Computed values

According to MACE-MPA-0 (machine-learned potential), K2Se5 [C2/m] has a volume per atom of 30.8 Å³ per atom.